Simulation summary

crystal; system; functional; remark; log₁₀ of the net reaction rate per surface site (s⁻¹) at 150 °C, side reactions ignored; log₁₀ of the net reaction rate per surface site (s⁻¹) at 250 °C, side reactions ignored; log₁₀ of the net reaction rate per surface site (s⁻¹) at 350 °C, side reactions ignored; log₁₀ of the net reaction rate per surface site (s⁻¹) at 450 °C, side reactions ignored
amorphous Al₂O₃ (7.2 OH per nm²) that has undergone O-H* + MoOCl₄ → O-MoOCl₃* + HCl; reaction MoOCl3* + H2 → MoHCl3(OH)*, 1.11 nm² slab cell, gas phase at 10 Pa; transition-state theory on r²SCAN+rVV10; "not checked against measurements; one patch of a glass that a learned potential made; the product can fall back, so it assumes a further step that takes 1 s; the slab has a lower form; with estimated vibrations"; -18.7; -15.2; -14.5; -14.2
pristine Cu(111); "reaction HBpin → C6H12BO2* + H* (by C-H scission; HBpin = pinacolborane), 0.88 nm² slab cell, gas phase at 10 Pa"; transition-state theory on optB88-vdW//r²SCAN+rVV10; "r2SCAN+rVV10 missed its lab check on sticking probabilities; assumes that the H is carried off; with estimated vibrations"; -9.9; -7.9; -6.5; -5.5